Simulation summary

According to DFT (r2SCAN), Al11O15N in P1 has a maximum thickness-shear-mode (TSM) coupling coefficient k² of 0.5 %, a largest thin-film piezoelectric coefficient e_31,f of 0.25 C/m2 and a maximum harvesting FOM (e_31,f)²/(ε_0ε_r) of 0.8 GPa.
According to r2SCAN+rVV10, Ac2NI2Cl in Ibam, #72 (at 600 K) has a median mean free path of heat carriers of 3.6 nm, a median group velocity of heat-carrying phonons of 1.7 km s⁻¹ and a median phonon scattering time for heat-carrying modes of 3.1 ps.